HSE06 predicts that Sc₃MoN₄ (space group P2/c) has a calculated bandgap of 1.27 eV.

HSE06 predicts that GaAlO2 (space group R-3m) has a calculated bandgap of 0.00 eV.

PBE0 predicts that Ba₂Ga₆O₁₁ (space group Pnnm) has a calculated bandgap of 5.29 eV.

HSE06 predicts that Tb(SH)S (space group P2₁/m) (remark: 4f levels left out) has a calculated bandgap of 3.02 eV.